DFT results

## Zn$_4$SnTe$_5$ (space group R$\bar{3}$m, No. 166)
PET-MAD-S 1.6 (machine-learned potential) results
heat of formation: -0.26 eV/atom

## Au$_2$ZnSnS$_4$ (space group I$\bar{4}$2m, No. 121)
r²SCAN results
heat of formation: -0.32 eV/atom

## calcium thiosilicate (space group Ama2, No. 40)
r²SCAN+D3(BJ) results
remark: doubtful: it includes the strain energy of another functional's geometry
heat of formation: -1.83 eV/atom

## Ca$_2$HfVN$_4$ (space group P2/m, No. 10)
r²SCAN results
remark: doubtful: a missing or small moment may come from starting with too little spin, or none
heat of formation: -1.43 eV/atom